Simulation summary

formula & space group & system & theory & remark & result \\
\hline
one additional Ar atom incorporated in an amorphous Ta4N5 matrix & - & in one cell, at the highest saddle of the easiest endless path, with nearby atoms Ta 2.41, N 2.42, N 2.46, N 2.46, Ta 2.47, N 2.49, N 2.60, N 2.65, Ta 2.79, Ta 2.85, Ta 2.88, Ta 3.06 Å away, without zero-point energy & PBEsol on rescaled r²SCAN geometries & not checked against measurements; a cell of the glass isn't fully settled; the settled glass's own saddles weren't calculated, which makes the barrier unsure; for H in metallic glasses such barriers are mostly above the measured ones; a learned potential made the glass & activation energy of permeation per atom, from Ar gas 7.93 eV \\
orthorhombic-phase (100) Hf0.5Zr0.5O2 on top of a-SiO2 & - & Si atom (bonded to 4 O at 1.58 to 1.69 Å; 2.6 Å from the defect's centre; 0.9 Å into the amorphous SiO2 from the interface) at an O vacancy (charge +2; 0.4 Å into the orthorhombic Hf0.5Zr0.5O2 from the interface) in a stack & PBEsol ΔSCF on HSE06 geometries & atoms' shifts narrowly missed their lab check; one small model of the interface; the alloy is an ordered stand-in; the frozen core made Si's shifts 12% too large in test molecules & Si 2p core-level shift with respect to the mean binding energy in the interior of a-SiO2 without the defect 0.55 eV; initial-state part of ΔE_B(Si 2p) w.r.t. the mean E_B of interior sites in amorphous SiO2 with the defect absent 0.97 eV; core-hole relaxation contribution to the Si 2p chemical shift vs. the defect-free a-SiO2 interior average -0.42 eV \\
amorphous-phase InGaZnO4 & - & Zn atom (bonded to 4 O; 2.45 Å from the defect) at an O vacancy (charge +2; the missing O was bonded to 1 In, 1 Ga and 2 Zn; nearest metals Zn at 1.9 Å, Ga at 2.0 Å, Zn at 2.4 Å, In at 2.5 Å and Ga at 3.2 Å) & LAK on r²SCAN geometries & such values missed their lab check; a learned potential made the glass & C_Q(⁶⁷Zn) -27.7 MHz \\
gas-phase protolysis Ir(acac)3 + HI → Ir(acac)2I + Hacac & - & Hacac: acetylacetone (enol), acac: acetylacetonate & transition-state theory with Eckart tunneling on ωB97M-V//ωB97X-D3(BJ) & this method missed its lab check on rates & base-10 logarithm of the limiting high-pressure rate constant k_∞ in cm³ molecule⁻¹ s⁻¹ at 100 °C -26.3; base-10 logarithm of the limiting high-pressure rate constant k_∞ in cm³ molecule⁻¹ s⁻¹ at 200 °C -23.5; base-10 logarithm of the limiting high-pressure rate constant k_∞ in cm³ molecule⁻¹ s⁻¹ at 300 °C -21.7; base-10 logarithm of the limiting high-pressure rate constant k_∞ in cm³ molecule⁻¹ s⁻¹ at 400 °C -20.4 \\
isolated Zn adatom on the bare InAs(110) surface & - & - & transition-state theory on HSE06//r²SCAN+rVV10 with r²SCAN+rVV10's prefactor & the same calculation in r2SCAN+rVV10 missed its lab check on barriers & k_hop,2 per path, second-easiest direction (T = 25 °C) 4800 s⁻¹; k_hop,2 per path, second-easiest direction (T = 100 °C) 410000 s⁻¹; k_hop,2 per path, second-easiest direction (T = 250 °C) 6.7e+07 s⁻¹; k_hop,2 per path, second-easiest direction (T = 400 °C) 1.1e+09 s⁻¹ \\
ZrC & Fm-3m & in tension along [110], other stresses relaxed & DFT (r2SCAN) & - & Cauchy stress at 1% tensile strain 3.99 GPa; Cauchy stress at 2.5% tensile strain 9.71 GPa; Cauchy stress at 5% tensile strain 18.4 GPa; Cauchy stress at 7.5% tensile strain 26.0 GPa; Cauchy stress at 10% tensile strain 32.5 GPa; Cauchy stress at 12.5% tensile strain 38.1 GPa \\
initially clean Al(111) with 10.9 F atoms added per nm² & - & recoil ejection of AlF from the surface, kick along the outward normal to the group AlF as a whole, which has 4 Al-F bonds to the surface and whose Al lies 1.55 Å below the highest atom, 0.83 nm² cell at 0 K, one trajectory after a recoil of 8.323 eV & r²SCAN molecular dynamics & - & increase in potential energy at t = 152.04 fs 5.90 eV; increase in potential energy at t = 194.54 fs 6.26 eV \\
a shorted capacitor of polar (Pca21) Hf0.5Zr0.5O2 (001) between Ti-ended TiN(111) electrodes & - & 8 cation planes thick, ordered alloy, rock-salt TiN strained to fit the film, abrupt single-domain model, polarization counted from cubic fluorite, with 1/2 O added and 1/2 H added for each outermost cation at its top interface, polarized away from the top interface & PBEsol with a finer k-mesh on r²SCAN+rVV10 geometries & not checked against measurements; the film became distorted at an interface; the reference film became distorted at an interface; includes any change in the interface's reconstruction & ΔE_OH relative to the stoichiometric interface, O2 and H2 references at 0 K, uncorrected -5.56 eV per OH added \\
gaseous CH2FI & - & name: fluoroiodomethane & binary-encounter-Bethe (BEB) theory on G0W0 levels//ωB97X-D3(BJ) & this method missed its lab check & peak electron-impact total ionization cross section (TICS) 8.86 Å² \\
GaN & - & Ir interstitial (Ir_i), charge +2, spin 1/2, about Cs symmetry, nucleus: Ga with 4 N at 1.89 to 2.12 Å and 1 Ir at 2.54 Å, 2.54 Å from the atom with the most spin & r²SCAN on HSE06 geometries & this charge is never the stable one & e²qQ/h for ⁶⁹Ga 52.6 MHz; net spin within the atom's Voronoi cell 0.002 electrons \\
SiO2(101) (α-cristobalite, 4.9 single silanols/nm²) & - & band of the rock of CH3 bonded to Al (mixed with the motion of the slab's own bonds; 2 modes per cell) at the reacting site after the step O-SiMe3* + AlMe2(OiPr) → O-AlMe(OiPr)* + SiMe4 (earlier: SiMe3(NMe2) binds at O-H and loses NMe2 as HNMe2), 1.6 nm² cell & r²SCAN+rVV10 & such values missed their lab check in r2SCAN+rVV10; the product may have lower forms; less sure, as it couples to atoms that were held & lowest harmonic frequency in the band 645 1/cm; harmonic wavenumber of the highest mode in the band 654 1/cm \\
perovskite SrTiO3:Ba,Hf (1 Ba_Sr + 1 Hf_Ti per 8 f.u.) & - & one quasi-random cell, stress-free, space group R3, pseudocubic axes a ≤ b ≤ c & PBEsol on r²SCAN+rVV10 geometries & not checked against measurements & mean Born effective charge Z*_aa of Sr 2.56 e; mean Sr BEC along b 2.56 e; average c-axis Born charge of strontium 2.56 e; mean Born effective charge Z*_aa of Ba 2.72 e; mean Ba BEC along b 2.72 e; average c-axis Born charge of barium 2.72 e \\
the product complex of the gas-phase abstraction MoCp2Cl2 + H → MoCp2Cl + HCl & - & doublet & PBE0-D3(BJ)//ωB97X-D3(BJ) & not checked against measurements & relative enthalpy at 298 K (vs. separated reactants) -172.6 kJ mol⁻¹ \\
non-crystalline In–Ga–Zn oxide with [In]:[Ga]:[Zn] = 3:1:2 & - & In atom (bonded to 5 O; to 6 O without the defect; 3.19 Å from the defect) at an O vacancy holding two H (charge +2; as one H on metal and a hydroxyl; the missing O was bonded to 4 In; nearest metals In at 2.1 Å, In at 2.3 Å, In at 2.3 Å, In at 2.6 Å and Ga at 3.5 Å) & LAK on r²SCAN geometries & such values missed their lab check, which had only other elements; a learned potential made the glass & ¹¹⁵In quadrupolar coupling constant C_Q 70 MHz \\
bare rutile GeO2(110) & - & ordered monolayer of the carboxylic acid C11H5F17O2 (R-COOH → RCOO* + H*, R = 1H,1H,2H,2H-perfluorodecyl, H* on a surface anion), 3.74 molecules per nm², 2 per cell & r²SCAN+rVV10 on rev-vdW-DF2 geometries & not checked against measurements; sensitive to the slab's thickness & grafting energy per molecule from the vapour onto the ungrafted surface (favourable when negative) -2.79 eV \\
β-Si3N4(0001) with NH2 and NH coverages of 6.0 and 6.0 nm⁻² & - & etch step (*N)SiF3 + Cl2(g) → *NCl + SiClF3(g) (Cl2 breaking the last Si-N back bond; once the site has reacted with 2 HF; the site also has a dative bond), 1.50 nm² cell & HSE06-D3(BJ)//r²SCAN+rVV10 & r2SCAN+rVV10 missed its lab check on barriers; a higher saddle may lie on the way; a lower path may exist; other bonds change too; the reference surface relaxed to a lower form & reaction barrier measured from the adsorbed initial state 1.41 eV; E_TS (relative to separated reactants) 1.02 eV; overall energy barrier (largest increase from any state to a subsequent one, including desorption) 1.41 eV \\
C2H2(ads) → CHC(ads) + H(ads) on Al/Cu-terminated η2-CuAl(001) in the b < c < a axis setting & - & - & harmonic transition-state theory on RPBE//rev-vdW-DF2 & - & log10 k_fwd (s⁻¹) at 200 °C -4.8; log10 k_fwd (s⁻¹) at 300 °C -1.7; log10 k_fwd (s⁻¹) at 400 °C 0.5; log10 of the reverse rate coefficient in s⁻¹ per surface site at 300 °C, for unit coverages of the reacting species 4.7; log10 of the reaction probability per gas-surface collision at 300 °C -4.8 \\
polar orthorhombic Hf0.5Zr0.5O2 (space group 29) with cation-site Tm at 12.5% and compensating O vacancies on 3.12% of the O sublattice & - & stress-free, one quasi-random Hf14Zr14Tm4O62 cell, uniform polarization reversal with the polar and spacer layers swapping roles & DFT (PBEsol) & not checked against measurements & polarization reversal barrier 38.8 meV per formula unit; total energy change on polarization reversal with the dopant configuration frozen 38.1 meV per formula unit; half the switched polarization along c 40.7 μC cm⁻² \\
substitutional Zr on one Si site 0.4 Å below the Si-terminated TaSi2(10-12) surface & - & - & rev-vdW-DF2 & - & h_Zr above the clean-surface top atomic plane 0.09 angstrom; deviation of the zirconium atom from the regular lattice position 0.48 angstrom; nearest-neighbor Zr–Si distance 2.74 angstrom; nearest-neighbor Zr–Ta distance 2.84 angstrom; Bader net atomic charge Q(Zr) 0.93 e; maximum host-atom displacement Δr_max 0.22 angstrom \\
substitutional Mo on W sites at the WSi2(110)/TiN(111) interface (tetragonal WSi2, Ti-terminated TiN) & - & one solute atom per 0.71 nm², matched at 4:9 surface cells, rotated by 0.2°, TiN strained by 1.2% and 0.4% & DFT (r2SCAN) & not checked against measurements; an idealized interface, with no sites tried inside the TiN & segregation energy at the most stable site, relative to a substitutional site in bulk WSi2 (negative = favorable segregation) -0.07 eV \\
hydroxylated β-Ga2O3(010) surface with 5.8 terminal and 5.8 bridging OH groups per nm² & - & surface Ga atom (bonded to 5 O, and to Cl of the adsorbate; 1.8 Å below the adsorbate-free surface's top heavy atom) beside the adsorbed product of the step O-H* + AlCl3 → O-AlCl2* + HCl, coverage 0.73 per nm² & PBEsol ΔSCF on r²SCAN+rVV10 geometries & its lab check passed, but had no case like this; its calibration, in a metal, may not carry over; the product may have lower forms & binding energy E_b of the gallium 2p3/2 level with respect to the vacuum level of the surface without adsorbates (calibrated to one measured line) 1122.30 eV \\
α-PdCl2 (110) & - & reaction Pd* + 2 Cl* + CH3CN(g) → Pd vacancy + PdCl2(CH3CN)(g) at a top Pd atom (originally bonded to 4 Cl), 1.55 nm² cell & rev-vdW-DF2//r²SCAN+rVV10 & not checked against measurements & overall reaction energy, normalised to the number of atoms removed 3.28 eV \\
the aqueous cleavage of the Si-Ge bond of Si(OH)3-Ge(GeH3)3 (a cluster model of SiGe) by F⁻ & - & 3 further explicit waters, etchant at 1 mol/L, associative path & r²SCAN-D4/SMD//B3LYP-D4 & this method missed its lab check; the change with temperature is unreliable; ωB97M-V's barriers for Ge and SiGe are far above those from measured etch rates & lg(k/s⁻¹) per bond from Eyring theory at 80 °C and c(etchant) = 1 mol/L 5.4 \\
a CuInP2S6-type monolayer of CuInP2Se6 & - & at -1% biaxial strain, relaxed from a polar start, dipole pointing up & DFT (PBEsol) & not checked against measurements & E_VBM − E_vac (top side) -5.278 eV; conduction band edge with respect to the vacuum level above the slab -4.251 eV \\
gaseous Ni(OH)(iPr-amd)⁻ & - & anion of: (N,N'-diisopropylacetamidinato)(hydroxo)nickel & ωB97M-V//ωB97X-D3(BJ) & - & ground-state multiplicity 2 \\
interstitial hydrogen in amorphous indium antimony oxide (In:Sb = 5:1) & - & charge -1, with H bonded to In at 1.90 Å, In at 1.93 Å, and 2.53 Å from the nearest O & DFT (r2SCAN) & a learned potential made the glass; this method's wavenumbers just missed their lab check & ω_max of H (harmonic) 1283 1/cm; Bader atomic charge of H -0.44 e \\
non-crystalline In–Ga–Zn oxide with [In]:[Ga]:[Zn] = 4:1:1 & - & Ga atom (with a share of the trapped electrons; neighbours O at 1.86, 1.91 and 1.96 Å; nearest metal In at 2.78 Å; 4.8 Å from the defect) at an O vacancy holding one H (charge -1; as H on metal; the missing O was bonded to 3 In; nearest metals In at 2.0 Å, In at 2.1 Å, In at 2.3 Å, In at 3.1 Å and In at 3.3 Å) & LAK on r²SCAN geometries & such values missed their lab check; a learned potential made the glass; metals trap two of the electrons, and in HSE06 such forms are almost never as stable as charge +1; includes a lasting rearrangement of the glass & ⁷¹Ga quadrupolar coupling constant C_Q 17.3 MHz; EFG asymmetry parameter η 0.74 \\
interfacial diffusion of Ti at the Cu(111)/Ru(0001) coincidence interface & - & matched at 13:12 surface cells, rotated by 16.1°, Ru strained by -2.7% and -2.7% & DFT (r2SCAN) & this method missed its lab check; an idealized interface & E_m(Ti_Cu–V_Cu) along [-101] 0.82 eV; E_m(Ti_Cu–V_Cu) along [1-21] 0.82 eV \\
gas-phase ligand exchange between In(CH3)Cl2 and Al(CH3)3 to form In(CH3)2Cl and Al(CH3)2Cl & - & - & PBE0-D3(BJ)//ωB97X-D3(BJ) & not checked against measurements & enthalpy change of the reaction at 298 K -42.9 kJ mol⁻¹ \\
o-HfO2 & Pca2_1 & pair made of a Ti-for-Hf substitution and an O monovacancy (TiHf–VO), charge -1, spin 1/2, on the O site with 4 Hf at a mean 2.18 Å, about C1 symmetry, nucleus: Ti with 6 O at 1.99 to 2.56 Å, part of the defect and with the most spin & DD-PBE0 on HSE06 geometries & not checked against measurements; the electron may be partly the host's own & nuclear quadrupole coupling constant C_Q of ⁴⁷Ti 39.5 MHz \\
bare wurtzite ZnO(10-10) & - & ordered monolayer of the phosphonic acid C12H27O3P (R-PO(OH)2 → RPO3H* + H*, R = dodecyl, H* on a surface anion) & BEEF-vdW on rev-vdW-DF2 geometries & not checked against measurements; a small difference, which magnifies errors & energy change per molecule added on taking the packing density from 2.39 to 2.98 per nm² (negative if energy is released) -3.9 eV \\
TiBr4_ads + H_ads → TiBr3_ads + HBr_ads on the Si-terminated C54-TiSi2(111) surface pre-covered by 17.6 hydrogen atoms per square nanometre & - & 1.36 nm² cell & RPBE//rev-vdW-DF2 & the layer has a lower arrangement that the search missed; the barrier may be too high, as the path starts above the reactants' lowest state; the surface itself rearranges; the layer rearranges into a higher form than its reference, and a lower one may exist; the search may have missed a lower arrangement of the layer; may include a further rebuilding of the surface; the path's real top is probably higher; only an estimate, as no saddle converged; it binds differently on the clean surface & transition-state destabilization relative to the clean surface, both energies referenced to the gas (positive = less stable) 1.62 eV \\